Relaxed structures from a DFT study of the reaction O-H* + O-SiH3* → (O)2SiH2* + H2 (later ligand exchange; following O-H* + SiH3(NiPr2) → O-SiH3* + HNiPr2; the grafted Si is bonded to one O of the surface) on α-cristobalite SiO2(101) with 4.9 single silanols per nm²

They can include metastable forms, forms that only their symmetry keeps from distorting, and reference structures, such as a clean host or a free molecule. Many lattices were held, and may come from another functional. Learned potentials proposed many of the starting structures, and made any amorphous part.

A slab (18 H, 64 O and 33 Si atoms), relaxed in r2SCAN+rVV10 with the first 40 atoms held:
115
Lattice="12.8567 0 0 -2.0524 12.6918 0 0 0 27.5" pbc="T T F"
H 7.08 2.814 6
H 3.353 5.987 6
H -0.375 9.16 6
H 8.755 12.333 6
H 1.73 0.184 6.474
H 10.859 3.357 6.474
H 7.132 6.53 6.474
H 3.405 9.703 6.474
O 5.86 1.102 7.332
O 2.133 4.275 7.332
O 11.262 7.448 7.332
O 7.535 10.621 7.332
Si 6.589 2.542 7.355
Si 2.862 5.715 7.355
Si -0.866 8.888 7.355
Si 8.264 12.061 7.355
Si 2.254 0.295 7.843
O 9.267 0.518 7.773
Si 11.383 3.467 7.843
O 5.539 3.691 7.773
Si 7.656 6.64 7.843
O 1.812 6.864 7.773
Si 3.929 9.813 7.843
O 10.941 10.037 7.773
O 0 2.816 7.898
O 9.129 5.989 7.898
O 5.402 9.162 7.898
O 1.675 12.335 7.898
Si 5.232 0.017 8.345
O 2.383 1.84 8.29
Si 1.505 3.19 8.345
O 11.512 5.013 8.29
Si 10.634 6.363 8.345
O 7.785 8.186 8.29
Si 6.907 9.536 8.345
O 4.058 11.358 8.29
O 7.806 2.577 8.414
O 4.078 5.75 8.414
O 0.351 8.923 8.414
O 9.481 12.096 8.414
Si 10.775 11.237 8.85
Si 9.107 1.719 8.853
O 10.409 2.676 8.864
Si 5.379 4.894 8.853
O 6.682 5.848 8.864
Si 1.65 8.065 8.855
O 2.953 9.02 8.865
O -0.773 12.187 8.867
O 5.245 0.625 9.844
O 1.53 3.824 9.827
O 10.667 7.011 9.82
O 6.936 10.181 9.821
O 10.526 10.66 10.337
O 8.925 1.147 10.352
O 5.195 4.328 10.356
O 1.457 7.494 10.355
O 0.11 2.121 11.235
O 9.218 5.324 11.209
O 5.466 8.516 11.219
Si 4.605 0.392 11.307
Si 0.867 3.554 11.267
Si 9.994 6.745 11.255
Si 6.261 9.929 11.259
O 1.742 11.679 11.301
O 3.608 1.618 11.649
O -0.17 4.746 11.607
O 8.963 7.939 11.593
O 5.251 11.14 11.597
Si 9.409 1.355 11.885
Si 5.681 4.547 11.887
Si 1.929 7.682 11.894
Si 11.04 10.828 11.861
O -0.348 10.177 12.001
O 10.88 0.738 12.124
O 7.151 3.93 12.128
O 3.409 7.085 12.125
O 9.531 2.922 12.264
O 5.797 6.112 12.268
O 2.028 9.241 12.31
O -1.667 12.384 12.272
O 5.766 0.397 12.433
Si 12.432 1.087 12.374
O 2.026 3.587 12.395
Si 8.7 4.301 12.363
O 11.153 6.757 12.384
Si 4.951 7.484 12.366
O 7.42 9.93 12.388
Si 1.163 10.604 12.366
Si -0.392 5.881 12.744
Si 8.731 9.055 12.747
O 8.354 0.584 12.831
Si 3.367 2.765 12.769
O 4.632 3.769 12.84
O 0.888 6.866 12.83
O 10.01 10.044 12.835
Si 5.057 12.243 12.774
O -0.197 1.774 13.836
O 8.929 5.012 13.815
O 5.156 8.193 13.822
O 1.247 11.265 13.83
H 0.702 1.717 14.19
O 3.021 2.113 14.22
H 9.832 4.96 14.162
O -0.755 5.171 14.166
H 6.058 8.164 14.174
O 8.381 8.323 14.158
H 4.933 10.555 14.238
O 4.865 11.517 14.208
H -0.366 4.306 14.343
H 8.707 7.423 14.282
H 3.67 1.534 14.635
Si 1.703 11.209 15.4
H 2.689 10.133 15.629
H 2.291 12.528 15.748
H 0.502 10.983 16.236

A slab (18 H, 64 O and 33 Si atoms), relaxed in r2SCAN+rVV10 with the first 40 atoms held:
115
Lattice="12.8567 0 0 -2.0524 12.6918 0 0 0 27.5" pbc="T T F"
H 7.08 2.814 6
H 3.353 5.987 6
H -0.375 9.16 6
H 8.755 12.333 6
H 1.73 0.184 6.474
H 10.859 3.357 6.474
H 7.132 6.53 6.474
H 3.405 9.703 6.474
O 5.86 1.102 7.332
O 2.133 4.275 7.332
O 11.262 7.448 7.332
O 7.535 10.621 7.332
Si 6.589 2.542 7.355
Si 2.862 5.715 7.355
Si -0.866 8.888 7.355
Si 8.264 12.061 7.355
Si 2.254 0.295 7.843
O 9.267 0.518 7.773
Si 11.383 3.467 7.843
O 5.539 3.691 7.773
Si 7.656 6.64 7.843
O 1.812 6.864 7.773
Si 3.929 9.813 7.843
O 10.941 10.037 7.773
O 0 2.816 7.898
O 9.129 5.989 7.898
O 5.402 9.162 7.898
O 1.675 12.335 7.898
Si 5.232 0.017 8.345
O 2.383 1.84 8.29
Si 1.505 3.19 8.345
O 11.512 5.013 8.29
Si 10.634 6.363 8.345
O 7.785 8.186 8.29
Si 6.907 9.536 8.345
O 4.058 11.358 8.29
O 7.806 2.577 8.414
O 4.078 5.75 8.414
O 0.351 8.923 8.414
O 9.481 12.096 8.414
Si 1.65 8.062 8.848
Si 9.104 1.718 8.859
O 10.408 2.673 8.865
Si 5.379 4.892 8.851
O 6.68 5.85 8.864
O 2.95 9.022 8.866
Si 10.787 11.237 8.86
O -0.775 12.202 8.863
O 5.213 0.699 9.801
O 1.522 3.838 9.821
O 10.65 7.011 9.821
O 6.895 10.184 9.825
O 5.197 4.307 10.345
O 1.447 7.447 10.326
O 8.91 1.152 10.364
O 10.667 10.663 10.37
Si 4.549 0.505 11.249
O 0.028 2.208 11.237
O 9.16 5.386 11.244
Si 0.821 3.621 11.252
Si 9.96 6.796 11.259
O 5.433 8.589 11.312
Si 6.24 9.991 11.287
O 1.737 11.766 11.29
O 3.527 1.707 11.591
O -0.194 4.838 11.559
O 8.962 8.025 11.575
O 5.237 11.22 11.613
Si 9.376 1.385 11.903
Si 5.66 4.566 11.877
Si 1.924 7.684 11.855
Si -1.754 10.908 11.919
O 3.389 7.063 12.11
O 2.059 9.264 12.147
O 10.844 0.775 12.165
O 9.499 2.958 12.248
O 7.119 3.943 12.167
O 5.792 6.139 12.196
O 5.75 0.586 12.325
O -0.276 10.352 12.278
O -1.68 12.486 12.254
Si 12.391 1.164 12.383
O 1.964 3.656 12.399
Si 8.666 4.335 12.385
O 11.115 6.812 12.393
Si 4.921 7.487 12.393
O 7.431 10.022 12.382
Si 1.304 10.661 12.399
Si 3.309 2.83 12.746
Si -0.417 5.944 12.726
Si 8.741 9.14 12.737
Si 4.971 12.358 12.734
O 4.584 3.819 12.829
O 0.853 6.942 12.816
O 10.028 10.119 12.836
O 8.323 0.617 12.872
O -0.224 1.852 13.843
O 8.911 5.012 13.848
O 1.788 11.225 13.842
O 5.06 8.068 13.898
O -0.758 5.205 14.138
O 8.393 8.414 14.15
O 4.508 11.654 14.122
H 0.678 1.789 14.188
O 2.969 2.144 14.182
H 9.823 4.978 14.173
H 5.949 8.271 14.218
H -0.363 4.339 14.297
H 8.73 7.522 14.295
H 3.635 1.598 14.616
Si 3.035 11.577 14.845
H 1.986 7.959 15.209
H 2.728 7.998 15.152
H 4.777 0.231 15.396
H 3.118 10.572 15.912

A slab (16 H, 64 O and 33 Si atoms), relaxed in r2SCAN+rVV10 with the first 40 atoms held:
113
Lattice="12.8567 0 0 -2.0524 12.6918 0 0 0 27.5" pbc="T T F"
H 7.08 2.814 6
H 3.353 5.987 6
H -0.375 9.16 6
H 8.755 12.333 6
H 1.73 0.184 6.474
H 10.859 3.357 6.474
H 7.132 6.53 6.474
H 3.405 9.703 6.474
O 5.86 1.102 7.332
O 2.133 4.275 7.332
O 11.262 7.448 7.332
O 7.535 10.621 7.332
Si 6.589 2.542 7.355
Si 2.862 5.715 7.355
Si -0.866 8.888 7.355
Si 8.264 12.061 7.355
Si 2.254 0.295 7.843
O 9.267 0.518 7.773
Si 11.383 3.467 7.843
O 5.539 3.691 7.773
Si 7.656 6.64 7.843
O 1.812 6.864 7.773
Si 3.929 9.813 7.843
O 10.941 10.037 7.773
O 0 2.816 7.898
O 9.129 5.989 7.898
O 5.402 9.162 7.898
O 1.675 12.335 7.898
Si 5.232 0.017 8.345
O 2.383 1.84 8.29
Si 1.505 3.19 8.345
O 11.512 5.013 8.29
Si 10.634 6.363 8.345
O 7.785 8.186 8.29
Si 6.907 9.536 8.345
O 4.058 11.358 8.29
O 7.806 2.577 8.414
O 4.078 5.75 8.414
O 0.351 8.923 8.414
O 9.481 12.096 8.414
Si 1.647 8.063 8.847
Si 9.103 1.717 8.86
O 10.408 2.671 8.865
Si 5.378 4.893 8.852
O 6.68 5.849 8.866
O 2.952 9.019 8.868
Si 10.788 11.239 8.856
O -0.773 12.202 8.863
O 5.227 0.694 9.806
O 1.533 3.838 9.82
O 10.635 7.002 9.827
O 6.929 10.164 9.832
O 5.177 4.324 10.35
O 1.413 7.464 10.326
O 8.906 1.142 10.364
O 10.672 10.665 10.364
O 0.032 2.2 11.215
Si 0.834 3.607 11.248
Si 4.571 0.465 11.252
O 9.203 5.363 11.293
Si 9.983 6.785 11.287
O 5.445 8.553 11.297
Si 6.279 9.942 11.288
O 1.779 11.713 11.262
O 3.537 1.646 11.616
O -0.173 4.824 11.567
O 8.978 8.004 11.624
O 5.265 11.168 11.6
Si 1.931 7.657 11.845
Si 9.384 1.357 11.902
Si 5.66 4.54 11.881
Si -1.733 10.916 11.905
O 3.399 7.017 12.017
O 10.858 0.747 12.14
O 7.123 3.91 12.112
O 2.086 9.23 12.193
O -0.257 10.338 12.246
O -1.642 12.493 12.241
O 5.772 0.527 12.334
O 9.495 2.922 12.27
O 5.783 6.102 12.271
Si 12.401 1.156 12.363
O 1.98 3.616 12.392
Si 8.661 4.302 12.401
O 11.165 6.813 12.391
Si 4.914 7.457 12.371
O 7.434 9.947 12.415
Si 1.32 10.634 12.384
Si -0.39 5.923 12.743
Si 4.997 12.3 12.721
Si 3.317 2.788 12.752
O 4.6 3.765 12.83
O 0.894 6.909 12.834
Si 8.795 9.132 12.785
O 10.044 10.157 12.828
O 8.344 0.561 12.871
O -0.233 1.858 13.819
O 1.791 11.237 13.82
O 8.802 4.939 13.885
O 5.089 8.025 13.882
H 5.049 8.972 14.044
O -0.722 5.176 14.147
O 4.528 11.536 14.088
H 0.663 1.794 14.18
O 2.966 2.12 14.195
H -0.432 4.26 14.246
H 9.695 5.093 14.219
O 8.698 8.481 14.259
H 8.074 7.762 14.397
H 3.632 1.586 14.641
Si 3.053 11.504 14.825
H 4.859 0.137 15.445
H 3.12 10.429 15.828

A slab (16 H, 64 O and 33 Si atoms), relaxed in r2SCAN+rVV10 with the first 40 atoms held:
113
Lattice="12.8567 0 0 -2.0524 12.6918 0 0 0 27.5" pbc="T T F"
H 7.08 2.814 6
H 3.353 5.987 6
H -0.375 9.16 6
H 8.755 12.333 6
H 1.73 0.184 6.474
H 10.859 3.357 6.474
H 7.132 6.53 6.474
H 3.405 9.703 6.474
O 5.86 1.102 7.332
O 2.133 4.275 7.332
O 11.262 7.448 7.332
O 7.535 10.621 7.332
Si 6.589 2.542 7.355
Si 2.862 5.715 7.355
Si -0.866 8.888 7.355
Si 8.264 12.061 7.355
Si 2.254 0.295 7.843
O 9.267 0.518 7.773
Si 11.383 3.467 7.843
O 5.539 3.691 7.773
Si 7.656 6.64 7.843
O 1.812 6.864 7.773
Si 3.929 9.813 7.843
O 10.941 10.037 7.773
O 0 2.816 7.898
O 9.129 5.989 7.898
O 5.402 9.162 7.898
O 1.675 12.335 7.898
Si 5.232 0.017 8.345
O 2.383 1.84 8.29
Si 1.505 3.19 8.345
O 11.512 5.013 8.29
Si 10.634 6.363 8.345
O 7.785 8.186 8.29
Si 6.907 9.536 8.345
O 4.058 11.358 8.29
O 7.806 2.577 8.414
O 4.078 5.75 8.414
O 0.351 8.923 8.414
O 9.481 12.096 8.414
Si 1.645 8.063 8.844
Si 9.104 1.718 8.86
O 10.409 2.672 8.866
Si 5.378 4.894 8.851
O 6.681 5.849 8.867
O 2.952 9.016 8.869
Si 10.788 11.239 8.858
O -0.774 12.203 8.863
O 5.224 0.701 9.8
O 1.541 3.836 9.821
O 10.661 7.006 9.822
O 6.905 10.152 9.84
O 1.387 7.453 10.316
O 8.909 1.157 10.369
O 5.185 4.328 10.354
O 10.676 10.668 10.368
O 0.063 2.172 11.21
Si 0.848 3.587 11.249
O 9.209 5.348 11.242
Si 4.586 0.454 11.251
Si 9.995 6.768 11.268
O 5.457 8.547 11.335
Si 6.287 9.94 11.32
O 1.812 11.694 11.257
O 3.534 1.621 11.623
O -0.176 4.79 11.572
O 8.987 7.98 11.603
O 5.282 11.167 11.652
Si 1.922 7.634 11.828
Si 9.392 1.366 11.906
Si 5.663 4.534 11.887
Si -1.722 10.899 11.911
O 3.389 6.978 11.961
O 10.867 0.756 12.136
O 7.135 3.924 12.125
O 2.087 9.201 12.184
O -0.237 10.337 12.237
O 5.793 0.544 12.317
O 9.51 2.933 12.285
O 5.772 6.092 12.305
O -1.646 12.473 12.271
Si 12.412 1.145 12.366
O 1.994 3.607 12.394
Si 8.678 4.314 12.378
O 11.162 6.781 12.389
Si 4.885 7.444 12.369
O 7.481 9.951 12.406
Si 1.345 10.617 12.38
Si -0.39 5.896 12.74
Si 3.325 2.767 12.755
O 4.611 3.742 12.832
O 0.897 6.879 12.828
Si 8.81 9.097 12.775
O 10.07 10.114 12.831
Si 5.008 12.319 12.753
O 8.357 0.584 12.882
O -0.223 1.866 13.816
O 8.863 5.014 13.84
O 4.953 8.134 13.834
O 1.822 11.215 13.812
O -0.725 5.15 14.147
O 4.535 11.641 14.148
H 0.671 1.794 14.18
O 2.973 2.109 14.203
H -0.431 4.234 14.239
H 9.767 5.026 14.188
H 8.555 7.427 14.23
O 8.667 8.384 14.218
H 3.61 1.52 14.621
H 4.959 7.582 14.619
Si 3.068 11.45 14.853
H 4.785 0.018 15.566
H 3.163 10.311 15.778

A slab (16 H, 64 O and 33 Si atoms), relaxed in r2SCAN+rVV10 with the first 40 atoms held:
113
Lattice="12.8567 0 0 -2.0524 12.6918 0 0 0 27.5" pbc="T T F"
H 7.08 2.814 6
H 3.353 5.987 6
H -0.375 9.16 6
H 8.755 12.333 6
H 1.73 0.184 6.474
H 10.859 3.357 6.474
H 7.132 6.53 6.474
H 3.405 9.703 6.474
O 5.86 1.102 7.332
O 2.133 4.275 7.332
O 11.262 7.448 7.332
O 7.535 10.621 7.332
Si 6.589 2.542 7.355
Si 2.862 5.715 7.355
Si -0.866 8.888 7.355
Si 8.264 12.061 7.355
Si 2.254 0.294 7.843
O 9.266 0.518 7.774
Si 11.383 3.467 7.843
O 5.539 3.691 7.774
Si 7.656 6.64 7.843
O 1.812 6.864 7.774
Si 3.929 9.813 7.843
O 10.942 10.037 7.774
O 0 2.816 7.898
O 9.129 5.989 7.898
O 5.402 9.162 7.898
O 1.675 12.335 7.898
Si 5.232 0.017 8.345
O 2.383 1.84 8.29
Si 1.505 3.19 8.345
O 11.512 5.013 8.29
Si 10.634 6.363 8.345
O 7.785 8.186 8.29
Si 6.907 9.536 8.345
O 4.058 11.358 8.29
O 7.806 2.577 8.414
O 4.078 5.75 8.414
O 0.351 8.923 8.414
O 9.48 12.096 8.414
Si 9.101 1.719 8.847
O 10.409 2.669 8.867
Si 5.379 4.891 8.858
O 6.682 5.846 8.867
Si 1.652 8.072 8.865
O 2.961 9.016 8.866
Si 10.774 11.24 8.851
O -0.773 12.188 8.87
O 5.337 0.639 9.821
O 10.667 6.998 9.827
O 6.924 10.169 9.827
O 1.536 3.777 9.853
O 8.862 1.14 10.332
O 10.514 10.686 10.347
O 5.18 4.324 10.36
O 1.451 7.586 10.398
O 1.765 11.636 11.14
Si 4.623 0.351 11.228
O 9.225 5.294 11.216
O 5.519 8.452 11.242
O 0.026 2.156 11.291
Si 0.893 3.528 11.311
Si 9.997 6.718 11.263
Si 6.265 9.894 11.27
O 3.591 1.567 11.478
O 8.965 7.91 11.611
O 5.222 11.074 11.62
O -0.063 4.783 11.653
Si 9.347 1.322 11.861
Si 5.641 4.491 11.907
Si 1.902 7.789 11.948
Si 11.012 10.851 11.875
O 10.809 0.658 12.039
O -0.36 10.245 12.008
O 7.135 3.925 12.133
O 3.377 7.182 12.171
O 9.504 2.88 12.264
O 5.691 6.045 12.343
Si 1.146 10.72 12.331
O -1.73 12.404 12.332
O 5.719 0.329 12.415
Si 12.326 1.087 12.371
O 2.043 3.442 12.449
Si 8.689 4.272 12.365
O 11.153 6.728 12.393
Si 4.94 7.472 12.406
O 1.984 9.34 12.424
O 7.436 9.924 12.385
Si 3.393 2.586 12.72
O 8.298 0.56 12.817
O 4.626 3.628 12.83
Si -0.362 5.911 12.776
Si 8.733 9.037 12.753
O 10.013 10.026 12.845
Si 5.02 12.196 12.782
O 0.864 6.959 12.873
O 1.225 11.614 13.676
O 12.489 1.822 13.82
O 8.925 4.974 13.82
O 5.17 8.197 13.849
O 3.252 1.672 14.045
H 9.833 4.936 14.156
O -0.711 5.191 14.196
H 6.081 8.211 14.178
O 8.376 8.318 14.17
O 4.888 11.506 14.235
H 8.696 7.417 14.302
H 4.763 10.55 14.267
H -0.301 4.333 14.362
H 12.512 1.262 14.6
Si 3.118 0.18 14.71
H 1.76 0.095 15.292
H 4.167 0.05 15.731

A slab (16 H, 64 O and 33 Si atoms), relaxed in r2SCAN+rVV10 with the first 40 atoms held:
113
Lattice="12.8567 0 0 -2.0524 12.6918 0 0 0 27.5" pbc="T T F"
H 7.08 2.814 6
H 3.353 5.987 6
H -0.375 9.16 6
H 8.755 12.333 6
H 1.73 0.184 6.474
H 10.859 3.357 6.474
H 7.132 6.53 6.474
H 3.405 9.703 6.474
O 5.86 1.102 7.332
O 2.133 4.275 7.332
O 11.262 7.448 7.332
O 7.535 10.621 7.332
Si 6.589 2.542 7.355
Si 2.862 5.715 7.355
Si -0.866 8.888 7.355
Si 8.264 12.061 7.355
Si 2.254 0.295 7.843
O 9.267 0.518 7.773
Si 11.383 3.467 7.843
O 5.539 3.691 7.773
Si 7.656 6.64 7.843
O 1.812 6.864 7.773
Si 3.929 9.813 7.843
O 10.941 10.037 7.773
O 0 2.816 7.898
O 9.129 5.989 7.898
O 5.402 9.162 7.898
O 1.675 12.335 7.898
Si 5.232 0.017 8.345
O 2.383 1.84 8.29
Si 1.505 3.19 8.345
O 11.512 5.013 8.29
Si 10.634 6.363 8.345
O 7.785 8.186 8.29
Si 6.907 9.536 8.345
O 4.058 11.358 8.29
O 7.806 2.577 8.414
O 4.078 5.75 8.414
O 0.351 8.923 8.414
O 9.481 12.096 8.414
Si 1.649 8.063 8.847
Si 9.104 1.718 8.859
O 10.408 2.673 8.866
Si 5.38 4.893 8.851
O 6.68 5.851 8.865
O 2.952 9.021 8.868
Si 10.787 11.238 8.859
O -0.774 12.201 8.864
O 5.219 0.699 9.801
O 1.525 3.835 9.823
O 10.652 7.011 9.821
O 6.899 10.181 9.826
O 5.198 4.31 10.346
O 1.434 7.449 10.324
O 8.908 1.151 10.364
O 10.664 10.663 10.369
Si 4.552 0.498 11.247
O 0.027 2.208 11.24
O 9.172 5.381 11.248
Si 0.825 3.618 11.255
Si 9.967 6.794 11.26
O 5.441 8.58 11.312
Si 6.245 9.984 11.289
O 1.741 11.757 11.275
O 3.528 1.696 11.591
O -0.184 4.84 11.563
O 8.966 8.019 11.58
O 5.239 11.212 11.611
Si 1.924 7.681 11.849
Si 9.375 1.38 11.903
Si 5.663 4.564 11.879
Si -1.753 10.907 11.916
O 3.388 7.055 12.084
O 2.062 9.259 12.15
O 10.843 0.767 12.162
O 7.124 3.944 12.164
O 5.791 6.135 12.212
O 5.751 0.574 12.327
O 9.499 2.951 12.254
O -0.274 10.35 12.268
O -1.678 12.484 12.254
Si 12.389 1.16 12.382
O 1.968 3.646 12.403
Si 8.672 4.332 12.387
O 11.126 6.816 12.392
Si 4.915 7.482 12.39
O 7.434 10.015 12.385
Si 1.305 10.658 12.388
Si 3.314 2.82 12.746
Si -0.41 5.945 12.73
Si 8.746 9.135 12.741
Si 4.973 12.348 12.734
O 4.589 3.809 12.828
O 0.864 6.94 12.825
O 10.032 10.117 12.836
O 8.323 0.61 12.872
O -0.231 1.847 13.843
O 8.914 5.01 13.849
O 1.793 11.232 13.826
O 5.021 8.071 13.893
O -0.76 5.203 14.138
O 4.515 11.638 14.12
H 0.669 1.782 14.192
O 2.978 2.132 14.182
H 9.827 4.98 14.173
H 5.9 8.279 14.234
O 8.409 8.41 14.156
H -0.371 4.335 14.296
H 8.732 7.512 14.291
H 3.643 1.58 14.609
Si 3.047 11.512 14.844
H 4.79 0.127 15.482
H 3.134 10.427 15.831
